trigonal Sn4 Te10 V1 (No. 164), -3% strain along [11-20], no Poisson relaxation by rVV10 → electronic density of states near the Fermi level (within about 0.4 eV) 0.752 states/eV per atom, spin polarization near the Fermi level 20.73 %, largest local magnetic moment (spin contribution) 1.902 Bohr magnetons, strain energy 5.001 meV/atom, axial stress under uniaxial loading (tensile positive) -1.751 GPa
2H-NbS2 (P63/mmc), -2% uniaxial strain along [11-20] by optB88-vdW → volume 19.2 Å^3/atom
cubic Co1 Cr1 Mn2 (No. 225), +1.6% (110) biaxial strain by PBEsol (remark: doubtful) → orbital magnetic moment of the most magnetic element 0.013 Bohr magnetons, strain energy 6.371 meV/atom, average of the two in-plane principal stresses (tension taken as positive) 5.762 GPa
trigonal C2 Cr1 N2 Nb3 (No. 156) by HSE06 → electronic density of states near the Fermi level (within about 0.2 eV) 0.202 states/eV per atom
triclinic C<sub>4</sub>H<sub>5</sub>N<sub>3</sub>O<sub>2</sub> (No. 1), +3% strain along [100], no Poisson relaxation by r²SCAN+rVV10 (remark: doubtful) → electron band mass 2.60 m0
orthorhombic Ca1 Ga2 Se2 Te2 (No. 66) by PBEsol → volume 27.5 Å^3/atom
orthorhombic Mo1 Se8 Ta3 (No. 44), +0.5% uniaxial deformation along [100] by rev-vdW-DF2 → calculated electronic band gap 0.00 eV
monoclinic Nb1 Pt2 S4 Se2 (No. 12), P = 3 GPa by r²SCAN+D3(BJ) → unit-cell parameter a 17.99 Å, lattice parameter b 3.541 Å, unit cell dimension c 5.384 Å, volumetric mass density 7.453 g/cm^3, average distance from each atom to its closest neighbor 2.421 Å, distance from platinum to the closest atom in its first coordination shell 2.364 Å